DFT results

- (11-20)-oriented rhombohedral Mg2TeSe surface (#160): r²SCAN surface formation energy 0.40 J/m^2
- triclinic AgBi12In19O48 (#1): r2SCANh magnetization M 0.00 μB/atom
- delafossite LuAgO2 (R-3m), neutral O vacancy: r²SCAN vacancy-induced change in total magnetic moment 0.00 μ_B
- pyrochlore yttrium dititanate: HSE calculated E_g (direct) 4.56 eV, crystallographic density D_x 5.02 g cm⁻³, signed distance to the hull of all other phases (positive above) -5 meV atom⁻¹; vs experimental value: density 5.03 g/cm³ (pyrochlore, directly measured density)
- (110)-oriented orthorhombic Pt2B surface (#58): r²SCAN surface formation energy 1.57 J/m^2
- tetragonal K2Ag8MnAl5F28 (#83): r2SCAN+rVV10 bulk modulus K 62 GPa
- monoclinic Pt2Sb3Te (#7): r2SCAN+rVV10 G 56 GPa, tensile modulus 145 GPa
- orthorhombic NbWO5 (#62): r2SCAN+U crystallographic density D_x 6.11 g cm⁻³, signed distance to the hull of all other phases (positive above) 24 meV atom⁻¹